With DFT-r2SCAN, we obtain for orthorhombic TaV2Ge6 (C222, #21) (lattice fixed to that of TaNb2Ge6) a total EPC strength λ of 0.807 and a mean free path of electrons at room temperature of 2.619 nm.